Simulation summary

Formula & Symmetry & Case & Method & Result \\
\hline
Sc2SnP & Cmcm & - & r2SCAN & near-Fermi-level density of states (DOS, window half-width ≈ 0.2 eV) 0.382 states/eV per atom \\
omega-phase titanium & - & - & SCAN & near-Fermi-level density of states (DOS, window half-width ≈ 0.2 eV) 0.857 states/eV per atom; ⟨vF⟩ 2.286 10⁵ m/s \\
trigonal NbVW & No. 164 & +3.6% shear strain between [0001] and [1-100] & BEEF-vdW & near-Fermi-level density of states (DOS, window half-width ≈ 0.2 eV) 1.151 states/eV per atom; strain-induced change in total energy 3.306 meV/atom; shear stress τ 2.085 GPa \\
tetragonal BaRu2BGe2 & No. 123 & - & vdW-DF-C09 & near-Fermi-level density of states (DOS, window half-width ≈ 0.2 eV) 0.343 states/eV per atom \\